First-principles data

- amorphous HfO₂ film on amorphous In₂O₃, Hf atom (bonded to 8 O at 2.05 to 2.63 Å; 2.4 Å into the amorphous HfO2 from the interface) in a stack: HSE06 ΔSCF (remark: atoms' shifts narrowly missed their lab check; one small model of the interface; the frozen core made Hf's shifts 21% too large in test molecules) Hf 4f core-level shift with respect to the mean binding energy in the a-HfO₂ interior -0.46 eV
- adlayer of NiCp on Ni-terminated δ-Ni2Si(100) (axes b < a < c), A = 1.57 nm²: optB88-vdW//rev-vdW-DF2 (remark: not checked against measurements) adsorbate formation energy averaged over the layer, 0.6 nm⁻², with chemical potentials set by Ni(s), CH₄(g) and H₂(g) 4.22 eV, adsorbate formation energy averaged over the layer, 1.3 nm⁻², with chemical potentials set by Ni(s), CH₄(g) and H₂(g) 4.23 eV, adsorbate formation energy averaged over the layer, 2.5 nm⁻², with chemical potentials set by Ni(s), CH₄(g) and H₂(g) 4.58 eV, adsorbate formation energy averaged over the layer, 3.2 nm⁻², with chemical potentials set by Ni(s), CH₄(g) and H₂(g) 4.75 eV, adsorbate formation energy averaged over the layer, 3.8 nm⁻², with chemical potentials set by Ni(s), CH₄(g) and H₂(g) 5.04 eV, adsorbate formation energy averaged over the layer, 4.5 nm⁻², with chemical potentials set by Ni(s), CH₄(g) and H₂(g) 5.28 eV
- SiCl adsorbed on Ru(0001): r2SCAN+rVV10//rev-vdW-DF2 (remark: the same calculation in rev-vdW-DF2 missed its lab check) energy of formation from SiH₄(g), HCl(g) and H₂(g) -2.81 eV
- two-atom system of uncharged Br and Kr in free space, ΔE = E_pair − ΣE_atom, lowest electronic state identified: scalar-relativistic PBE0 (remark: not checked against measurements) pair potential V(r) at r = 0.7 Å 636.5 eV, pair potential V(r) at r = 0.8 Å 389.5 eV, pair potential V(r) at r = 0.9 Å 252.8 eV, pair potential V(r) at r = 1 Å 169.6 eV, pair potential V(r) at r = 1.1 Å 115.1 eV, pair potential V(r) at r = 1.2 Å 78.31 eV
- surface reaction RhO(CH₂CHCH₂)_ads → RhO_ads + CH₂CHCH₂_ads over Rh(111): r2SCAN+rVV10//rev-vdW-DF2 (remark: this method puts whole depositions too far uphill; the slab's lower magnetic state isn't used) ΔrE for separately adsorbed species 0.37 eV
- atomic O adsorbed on Mo(110) precovered with 1.7 PhEt per nm², 1.75 nm² cell, PhEt: ethylbenzene: RPBE//rev-vdW-DF2 (remark: the same calculation in rev-vdW-DF2 missed its lab check on clean surfaces; the search may have missed a lower arrangement of the layer) formation energy w.r.t. H₂O(g) + H₂(g) -1.43 eV
- free-standing (100)-oriented film of polar orthorhombic HfO₂ (Pmn21, 7 cation layers thick), pristine surface, indexed using lattice parameters 3.4, 5.1 and 3.8 Å: r2SCAN+rVV10 (remark: not checked against measurements; it may have no barrier to the lower form; only metastable) mean cation Bader charge QB in cation layer 1 from the surface, averaged over the upper and lower faces 2.57 e, mean cation Bader charge QB in cation layer 2 from the surface, averaged over the upper and lower faces 2.66 e, mean cation Bader charge QB in cation layer 3 from the surface, averaged over the upper and lower faces 2.65 e, mean cation Bader charge QB in cation layer 4 from the surface, averaged over the upper and lower faces 2.67 e
- SiH₂N(CH₃)₂ bound to the Si-terminated (210) face of TiSi (unit cell with b < c < a): rev-vdW-DF2 maximum Si-H bond length within the adsorbate 1.57 Å
- the reactant complex of the gas-phase abstraction RhCl3 + SiH3 → RhCl2 + SiH3Cl, doublet: ωB97X-D3(BJ) (remark: a ground state's spin is unsure) S − ΣS(free reactants) at 298 K, 1 bar -149.2 J/(mol K)
- zincblende Ge₀.₅Si₀.₅ (F4̄3m), Al in an interstitial position, ordered structure, +1 charge state: DFT-PBEsol (remark: from a small supercell, whose images affect the defect strongly) shortest Al–Si distance around Al (×4) 2.51 Å, spring constant along the Al–Si axis for each of the 4 nearest Si atoms 4.5 eV/Å², shortest Al–Ge distance around Al (×6) 2.84 Å, spring constant along the Al–Ge axis for each of the 6 nearest Ge atoms 1.9 eV/Å²
- amorphous ternary oxide containing gallium and zinc in a mole ratio of 2 to 1, O atom (bonded to 4 Ga; 3.46 Å from the defect) at an O vacancy holding two H (charge +2; as one H on metal and a hydroxyl; the missing O was bonded to 3 Ga; nearest metals Ga at 1.6 Å, Ga at 2.0 Å, Ga at 2.3 Å, Zn at 3.1 Å and Ga at 3.2 Å): DFT-r2SCAN (remark: not checked against measurements; a learned potential made the glass; without the cell's charged background, about 0.2 eV higher per unit of positive charge; with the core hole its sign may differ) O 1s binding energy shift without final-state effects, relative to the O average in the defect-free film 0.89 eV, O 1s binding energy shift without final-state effects, relative to the same atom in the absence of the defect 0.40 eV
- reaction Ir(Me-amd)* + O* → Ir(CH3NC(CH3)NCH2)* + OH* on Ir(111), Me-amd: N,N'-dimethylacetamidinate: harmonic transition-state theory on r2SCAN+rVV10//rev-vdW-DF2 (remark: the same calculation in rev-vdW-DF2 missed its lab check on barriers) log10 of the site-normalized forward rate constant in s⁻¹ at unit coverages, 200 °C -1.2, log10 of the site-normalized forward rate constant in s⁻¹ at unit coverages, 300 °C 1.3, log10 of the site-normalized forward rate constant in s⁻¹ at unit coverages, 400 °C 3.0, log10 of the reverse reaction rate per site in s⁻¹ at unit coverages and 300 °C 2.1
- amorphous SiOₓ with x = 1.5 (modelled as Si44O66), reaction Si-O + HF → Si-F + H-O of one molecule with one Si-O bond, at one 1.65 Å bond picked for a low product, with the attacked Si bonded to 2 O and 2 Si, and the leaving O to 2 Si at an angle of 153° to the bond: PBE0-D3(BJ) on r2SCAN+rVV10 geometries (remark: barely checked against measurements; the glass is a bond-switching model; probably about 0.2 eV too low, to judge by coupled cluster on molecules) E(TS) − E(free molecule) − E(empty glass) 0.65 eV, ETS − E(lowest state of the molecule beside the bond) 0.98 eV
- the gas-phase dissociation Sn(allyl)Cl3⁺ (rearranged) → SnCl3⁺ + allyl: ωB97M-V//ωB97X-D3(BJ) (remark: not checked against measurements) 0 K dissociation energy 1.87 eV
- Al (Fm3̄m), cleavage fracture on (210) planes, bulk interplanar distance at the cut d = 0.89 Å: DFT-r2SCAN cohesive stress at a rigid separation of 1.4 Å 8.22 GPa, cohesive stress at a rigid separation of 1.9 Å 5.52 GPa, cohesive stress at a rigid separation of 2.6 Å 2.88 GPa, cohesive stress at a rigid separation of 3.6 Å 1.00 GPa
- two-atom system of uncharged Re and Bi in free space, lowest electronic state found, classical scattering, repulsive part of the potential, vs. center-of-mass energy: scalar-relativistic PBE0 (remark: not checked against measurements) diffusion cross-section Q⁽¹⁾ at E = 100 eV 6.13 Å², diffusion cross-section Q⁽¹⁾ at E = 300 eV 4.01 Å², diffusion cross-section Q⁽¹⁾ at E = 1000 eV 2.35 Å², diffusion cross-section Q⁽¹⁾ at E = 3000 eV 1.36 Å²
- Ga₂O₃ (amorphous), H atom (neighbours Ga at 1.52 Å (which has 4 O); nearest O at 2.38 and 2.53 Å) at an O vacancy holding two H (charge 0; as two H on metals; the missing O was bonded to 3 Ga; nearest metals Ga at 1.8 Å, Ga at 1.8 Å, Ga at 2.5 Å, Ga at 3.1 Å and Ga at 3.5 Å): DFT-r2SCAN (remark: such values missed their lab check, which had only other elements; a learned potential made the glass) nuclear quadrupole coupling constant C_Q of ²H 0.083 MHz, quadrupolar asymmetry parameter ηQ 0.06
- pyridine adsorbed on bare Ti(0001), coverage 0.84 per nm², intact: vdW-DF2 shortest N(adsorbate)-Ti(surface) bond length 2.14 Å
- In-Ga-Zn oxide (amorphous, 1:2:1 metal atomic ratio), O vacancy (charge +1; the missing O was bonded to 1 In and 2 Ga; nearest metals Ga at 1.7 Å, In at 2.7 Å, Ga at 2.9 Å, Ga at 3.0 Å and Zn at 3.1 Å): DFT-r2SCAN (remark: not checked against measurements; a learned potential made the glass; this form is never the stable one in HSE06) second-moment width √M2 of the full In, Ga and H ESR hyperfine envelope 142.6 mT, square root of the second central moment of the full EPR spectrum due to In, Ga and H hyperfine interactions without the nucleus contributing most 6.4 mT, participation ratio P of the spin distribution (~170-atom cell, whole cell = 1) 0.021
- amorphous In-Ga-Zn oxide (In:Ga:Zn = 2:1:2), O atom (bonded to 2 In, 1 Ga and 1 Zn; 3.05 Å from the defect) at an O vacancy holding two H (charge 0; as two H on metals; the missing O was bonded to 3 In and 1 Ga; nearest metals Ga at 1.9 Å, In at 2.3 Å, In at 2.6 Å, In at 2.6 Å and Ga at 3.3 Å): HSE06 on r2SCAN geometries (remark: such values missed their lab check; a learned potential made the glass) ¹⁷O QCC (C_Q) -2.97 MHz
- In-Ga-Zn oxide (amorphous, 3:1:1 metal atomic ratio), O atom (bonded to 4 In; 3.39 Å from the defect) at interstitial H (charge +1; as a hydroxyl; nearest metals Zn at 2.4 Å, In at 2.6 Å, Ga at 2.7 Å, In at 3.1 Å and In at 3.1 Å): DFT-r2SCAN (remark: such values missed their lab check; a learned potential made the glass) ¹⁷O QCC (C_Q) -1.91 MHz, quadrupolar asymmetry parameter ηQ 0.63
- gas-phase reaction GeH3(nPr) → GeH3 + nPr: PBE0-D3(BJ) bond dissociation enthalpy at 298 K 303.0 kJ mol⁻¹, ΔS_rxn at 298 K and 1 bar 176 J/(mol K)
- the gas-phase reaction SnCl3(iPr-amd) → SnCl3 + iPr-amd, iPr-amd: N,N'-diisopropylacetamidinato: a collision-limit estimate on r2SCAN-D4//PBE0-D3(BJ) (remark: not checked against measurements) log10(k∞,max/s⁻¹) at 200 °C -12.5, log10(k∞,max/s⁻¹) at 300 °C -6.7, log10(k∞,max/s⁻¹) at 400 °C -2.6
- F adsorbed on clean Si(100)-p(2×2) with tilted dimers, 3.4 atoms/nm², cell area 1.18 nm²: rev-vdW-DF2//r2SCAN+rVV10 (remark: r2SCAN+rVV10 missed its lab check on level shifts) change in vacuum level on surface modification, aligned to the potential in the slab interior 0.62 eV